Simulation summary

Formula & Symmetry & System & Method & Remark & Result \\
\hline
the gas-phase reaction ReCp(CO)2(NH3) → ReCp(CO)(NH3) + CO & - & - & CCSD(T)//PBE0-D3(BJ) & not checked against measurements & bond dissociation enthalpy at 298 K 252.7 kJ/mol \\
aqueous conversion of [Bi(H2PO4)(OH)(H2O)4]⁺ (pentagonal pyramidal, singlet, ligand bound by 1 phosphoryl O, protonated at phosphoryl O ×2) to [Bi(H2PO4)(OH)(H2O)3]⁺ (square pyramidal, singlet, ligand bound by 1 phosphoryl O, protonated at phosphoryl O ×2) & - & balanced by liquid water; ligand, in any protonation state: phosphate & PBE0-D3(BJ)/SMD//B3LYP-D4 with no outer waters & not checked against measurements & standard Gibbs energy change at 25 °C -2.9 kJ/mol \\
α-cristobalite SiO$_{2}$(101) surface with 4.9 single silanol groups per nm² & - & C atom (in C6H17HfN2; bonded to 2 H, N and C; one of 2 alike) of the adsorbed product of the step O-Hf(NEtMe)3* + H2 → O-HfH(NEtMe)2* + HNEtMe (earlier: Hf(NEtMe)4 binds at O-H and loses NEtMe as HNEtMe), at a coverage of 0.61/nm² & HSE06 ΔSCF on r2SCAN+rVV10 geometries & not checked against measurements; the product may have lower forms & core-level C 1s binding-energy shift (relative to C bonded to 2 H, N and C in gaseous Hf(NEtMe)4) -0.23 eV \\
Mg adatom on a free-standing 1T-ZrS$_{2}$ monolayer with a nearest-neighbour S divacancy across the layer, one vacancy in the top and one in the bottom face & - & transition-state structure for through-plane migration across the sheet & r2SCAN+rVV10 & the spin state depends on the k-mesh & Hirshfeld moment of Mg 0.00 μB; net spin moment 0 μB \\
pseudomorphic Os on Zn(0001) & - & - & r2SCAN+rVV10 & - & biaxial misfit strain (positive if stretched) (against its own hcp (0001)) -5.0 % \\
non-crystalline HfO$_{2}$ with 6.7 surface OH groups per square nanometer & - & MoO2Cl2 adsorbed on a full inhibitor layer of (dimethylamino)trimethylsilane (bound by SiMe3(NMe2) + H* → SiC3H9* + C2H7N; 2.5 per nm²), less one molecule per cell,, 1.19 nm² surface unit cell & transition-state theory on r2SCAN+rVV10 & not checked against measurements; one patch of a glass that a learned potential made; with estimated vibrations & Arrhenius activation energy of molecular desorption (400 °C) 1.59 eV; log10 of the prefactor of molecular desorption in s⁻¹ (400 °C) 18.7; log10 of the rate constant of molecular desorption in s⁻¹ (250 °C) 3.4; log10 of the rate constant of molecular desorption in s⁻¹ (400 °C) 6.8; log10 of the rate constant of molecular desorption in s⁻¹ (550 °C) 9.0 \\
amorphous InGaZnO4 (cooled at 270 K/ps) & - & O atom (neighbours Ga at 1.92 Å (which has 4 O), Zn at 2.03 Å (4 O), Zn at 2.07 Å (3 O), In at 2.12 Å (5 O); 2.48 Å from the defect) at an O vacancy (charge 0; the missing O was bonded to 2 In and 1 Zn; nearest metals Zn at 1.7 Å, In at 1.9 Å, In at 2.4 Å, Zn at 2.9 Å and Zn at 3.1 Å) & r2SCAN with half a core hole & such values missed their lab check; a learned potential made the glass & shift of the onset of the O K-edge absorption (relative to the same atom without the defect) -0.60 eV; shift of the centroid of the O K-edge absorption (relative to the same atom without the defect) -0.35 eV \\
non-crystalline Al$_{2}$O$_{3}$ carrying 7.2 OH per nm² of surface & - & C atom (in CH3O3S; bonded to 3 H and S) of reacted MeSO3H (split into CH3O3S (on Al) and H (on O)), at a coverage of 0.90/nm² & r2SCAN ΔSCF on r2SCAN+rVV10 geometries & its lab check passed, but had no case like this; one small patch, and a learned potential made the glass; the surface is metastable, as it has a lower form; other products may be lower & core-level C 1s binding energy (from the vacuum level of the adsorbate-free surface, calibrated to one measured line) 291.39 eV \\
tausonite (STO) & - & cobalt at an interstitial site (Co$_{\mathrm{i}}$) & HSE06 & a lower state may be missing; this method missed its lab check on levels & emission width at 300 K (electron capture at charge +3) 0.68 eV \\
substitutional C at the Ti site 1.3 Å below the Al-terminated Al$_{3}$Ti(110) surface & - & carbon relaxes away from the ideal site & rev-vdW-DF2 & metastable, as a structure with a displaced host atom lies lower & height of C above the clean surface's top atoms -2.49 Å; displacement of C from the lattice site 1.85 Å; distance from C to the nearest Al 2.01 Å; distance from C to the nearest Ti 2.03 Å; Bader charge of C -2.63 e; largest displacement of a host atom 0.36 Å \\
fluorinated rutile GeO2(110), with 5.6 terminal F and 5.6 bridging F per nm² & - & etch step *GeF2 + HCl(g) → *GeF2-Cl + H (on 1 O) (HCl splitting its H-Cl bond), at a site with one Ge that starts bonded to O at 1.84, O at 1.84, O at 1.86, O at 1.86, F at 1.92 and F at 1.92 Å, 1.07 nm² cell & r2SCAN+rVV10 & not checked against measurements; sensitive to the slab's thickness & activation barrier (from the adsorbed state) 2.43 eV; transition-state energy (relative to the separated reactants) 2.15 eV \\
vitreous Al$_{2}$SiO$_{5}$ & - & reaction Si-O + NH3 → Si-NH2 + H-O of one molecule with one Si-O bond, one representative 1.57 Å Si–O bond in a 162° Si–O–Al linkage, with 4 O ligands on the attacked Si and 1 Si and 1 Al on the leaving O & transition-state theory on r2SCAN+rVV10 & not checked against measurements; a learned potential made the glass; other bonds change too; the search is unsure in glasses with a metal; includes the molecule's move from another atom, where it may react more easily; the attacked bond doesn't fully break; no tunnelling or back reaction & log10 of the rate constant in s⁻¹ (once the molecule is beside the bond, 400 °C) -15.1; log10 of the rate constant in s⁻¹ (once the molecule is beside the bond, 900 °C) -3.2 \\
amorphous oxide with a metal composition of In:Ga:Zn = 1:2:1 & - & Zn atom (neighbours O at 1.87, 1.93 and 1.93 Å; nearest metal Ga at 3.13 Å; 2.02 Å from the defect) at an O vacancy holding two H (charge +1; as H2; the missing O was bonded to 1 In, 1 Ga and 1 Zn; nearest metals Ga at 2.0 Å, Zn at 2.0 Å, In at 2.9 Å, Ga at 3.1 Å and Ga at 3.2 Å) & LAK on r2SCAN geometries & not checked against measurements; a learned potential made the glass; the isotropic part lacks core polarization; this form is never the stable one in HSE06 & isotropic ⁶⁷Zn hyperfine coupling 69.6 MHz; principal ⁶⁷Zn hyperfine value (smallest in size) 61.9 MHz; principal ⁶⁷Zn hyperfine value (middle in size) 64.5 MHz; principal ⁶⁷Zn hyperfine value (largest in size) 82.4 MHz \\
gas-phase reaction Al(CH3CH(CH3)O)(N(CH3)2)2 → AlH(N(CH3)2)2 + CH3C(CH3)O & - & - & optB88-vdW//PBE0-D3(BJ) & not checked against measurements & reaction enthalpy at 298 K 160.8 kJ/mol \\
hydroxylated monoclinic ZrO2(-111), with 4.5 bridging OH per nm² & - & reaction O-H* + MoO2Cl2 → O-MoO2Cl* + HCl at a full inhibitor layer of aniline (bound by aniline + OH* → C6H6N* + H2O; 2.3 per nm²), 1.33 nm² cell, gas at 10 Pa & transition-state theory on optB88-vdW//r2SCAN+rVV10 & not checked against measurements; from a constrained structure, not a true saddle; the products lie above the transition state; the separated products may be too high; with estimated vibrations & log10 of the net rate per site in s⁻¹, ignoring competing reactions (250 °C) -1.3; log10 of the net rate per site in s⁻¹, ignoring competing reactions (400 °C) 1.6; log10 of the net rate per site in s⁻¹, ignoring competing reactions (550 °C) 1.3 \\
*CH$_{3}$NC(CH$_{3}$)NCH$_{2}$ + *O → *CH$_{3}$NC(CH$_{3}$)NCH + *OH on Ru(10-11) & - & - & r2SCAN+rVV10//rev-vdW-DF2 & the same calculation in rev-vdW-DF2 missed its lab check & activation barrier from the separately adsorbed reactants 1.38 eV \\
a-In-Ga-O (cation ratio In:Ga = 3:1) & - & O atom (neighbours In at 2.07 Å (which has 6 O), In at 2.07 Å (5 O), In at 2.11 Å (6 O)), sample 4, generated by quenching, no defect introduced, smeared by 1 eV, energy axis anchored to the peak position measured for ZnO & LAK with a full core hole on r2SCAN geometries & such values missed their lab check; a learned potential made the glass & onset of the O K-edge absorption (where the cross-section reaches 0.25 Mb) 531.55 eV; centroid of the O K-edge absorption (over 528 to 548 eV) 538.24 eV; peak energy of the O K-edge absorption (1st of 2 peaks) 533.5 eV; peak energy of the O K-edge absorption (2nd of 2 peaks) 538.4 eV \\
wurtzite Al$_{0.67}$Sc$_{0.33}$N with germanium substituted on 18.8% of cation sites and a compensating cation-vacancy concentration of 6.25% of cation sites & - & zero external stress, random alloy modelled by one Al$_{20}$Sc$_{16}$Ge$_{9}$N$_{48}$ SQS & LDA & the same calculation in r2SCAN+rVV10 missed its lab check & electromechanical coupling kt² 20.9 % \\
NiSi (nickel monosilicide) & Pnma & (0 0 1) surface, outer planes as cut: Si/Ni/Ni/Si at depths of 0.0/0.6/1.3/1.9 Å, axes: 5.2 × 3.4 × 5.6 Å & rev-vdW-DF2 & not checked against measurements & surface energy 2.08 J/m2 \\
bare InP(110) & - & surface In atom (bonded to 3 P, and to F of the adsorbate; 0.3 Å below the adsorbate-free surface's top heavy atom) beside reacted F2 (split into F (on P) and F (on In)), coverage 0.68 per nm² & r2SCAN ΔSCF on r2SCAN+rVV10 geometries & its lab check passed, but had no case like this; its calibration, in a metal, may not carry over; other products may be lower & core-level In 3d5/2 binding energy (from the vacuum level of the adsorbate-free surface, calibrated to one measured line) 449.01 eV \\
the reaction Co(Me-amd)2(g) + Si2H6(g) → CoSi2(s) + HMe-amd(g) + CH3NCNCH3(g) + 1/2 C2H4(g) + 3 H2(g) & - & HMe-amd: N,N'-dimethylacetamidine, Me-amd: N,N'-dimethylacetamidinate & ωB97M-V with measured sublimation enthalpies and rev-vdW-DF2's formation energy of the solid & this method missed its lab check & reaction enthalpy at 298 K -1.40 eV \\
bixbyite indium(III) oxide & Ia-3 & substitutional cobalt impurity at the indium site (Co$_{\mathrm{In}}$), charge +1, spin 1/2, on the In site with 6 O at a mean 2.18 Å, about S6 symmetry, nucleus: O with 1 Co at 1.94 Å and 3 In at 2.22 to 2.27 Å, 1.94 Å from the atom with the most spin, mean of 6 alike & PBEsol on HSE06 geometries & - & isotropic ¹⁷O hyperfine coupling a -2.51 MHz; axial ¹⁷O hyperfine coupling b (A∥ = a + 2b) 4.40 MHz; quadrupole coupling eQVzz/h of ¹⁷O -4.85 MHz; net spin on the atom (in its Voronoi cell) 0.009 electrons \\
wurtzite ZnO doped with 50% Mg on the cation sites & - & biaxially strained (+2%) (0001) film, single Zn$_{24}$Mg$_{24}$O$_{48}$ SQS, coherent polarization reversal through the layered hexagonal phase & r2SCAN & not checked against measurements & switching barrier 74.8 meV per formula unit; energy of the reversed state relative to the start, with the dopants left in place 0.0 meV per formula unit \\
clean Mo(110) surface & - & (diisopropylamino)silane adsorbed on a full inhibitor layer of (dimethylamino)trimethylsilane (bound by SiMe3(NMe2) → SiC5H14N* + ½ H2; 2.0 per nm²), less one molecule per cell,, 1.54 nm² surface unit cell & optB88-vdW//r2SCAN+rVV10 & not checked against measurements & molecular adsorption energy (negative if bound) -3.09 eV \\